We ran r2SCAN+rVV10 on Na2TlCu2Cl6 (P-1) and found that its Cu–Cl nearest-neighbor distance is 2.21 Å, its Na–Cl nearest-neighbor distance is 2.73 Å and its Tl–Cl nearest-neighbor distance is 3.09 Å. When Y2Te (Pnma) is calculated with r2SCAN+rVV10, the Y–Te nearest-neighbor distance is 3.03 Å. We ran r2SCAN+rVV10 on PBr3 (Pnma) and found that its electron effective mass along [001] is 1.1 mₑ, its electron effective mass along the b axis is 1.3 mₑ and its electron mass parallel to the a-axis is 3.4 mₑ. We ran r2SCAN+U on AgMnAs2O7 (C2) and found that its ∂Eg/∂p is 65.8 meV/GPa, its theoretical volumetric deformation potential of the energy gap is -6.30 eV, its theoretical slope of the minimum direct gap vs. ln(V/V0) is -5.76 eV, its d ln M/d ln V is 0.79 and its bulk modulus (K) is 95.7 GPa. We ran r2SCAN on PtInSi (P4/nmm) and found that its density of states at the Fermi level is 0.30 per eV per atom. When ordered BaMg0.5Zn0.5Bi2 (I-4m2) is calculated with r2SCAN+rVV10, the Bader partial charge averaged over Ba sites is 1.25 e, the Bader partial charge averaged over Mg sites is 1.54 e, the Bader partial charge averaged over Zn sites is 0.10 e and the Bader partial charge averaged over Bi sites is -1.04 e. We ran r2SCAN on La8Mg2Ag (C2/m) and found that its La–Mg nearest-neighbor distance is 3.30 Å and its La–Ag nearest-neighbor distance is 3.32 Å. We ran HSE06 on Ba4Mn3ThO12 (R-3m) and found that its size of the largest magnetic moment inside any manganese atomic sphere is 2.59 Bohr magnetons. When Sc3Ru2PtGa3 (P-62m) is calculated with r2SCAN, the λ_dip (reflectance) is 610 nm and the R at the reflectance dip is 44 %. We ran r2SCAN on Ba3PbCl4F4 (P4mm) and found that its E above hull is 9 meV per atom, its cohesive energy is 4.70 eV per atom, its D_calc is 5.12 g/cc and its heat of formation with spin-orbit effects included is -3.197 eV per atom. We ran r2SCAN on BaAl3 (P63/mmc) and found that its absorptive part of the interband relative permittivity at 3 eV is 15 and its absorptive part of the interband relative permittivity at 5 eV is 5.3. When TaRuGe (Ima2) is calculated with r2SCAN, the tantalum 5d density of states at the Fermi energy per eV per tantalum atom is 0.69, the ruthenium 4d density of states at the Fermi energy per eV per ruthenium atom is 0.63, the germanium 4s density of states at the Fermi energy per eV per germanium atom is 0.015 and the germanium 4p density of states at the Fermi energy per eV per germanium atom is 0.12. We ran r2SCAN on AgPtInO4 (Imma) and found that its VB1–VB2 splitting is 0.36 eV. When BaRhBi2 (Cmcm) is calculated with r2SCAN+rVV10, the absorptive part of the interband relative permittivity at 3 eV is 7.8 and the absorptive part of the interband relative permittivity at 5 eV is 8.4. When TiRh2P12 (C2/c) is calculated with r2SCAN, the V/N is 15.8 Å³ per atom. We ran r2SCAN on Sr2BiRhO6 (C2/m) and found that its average electron effective mass is 1.40 mₑ.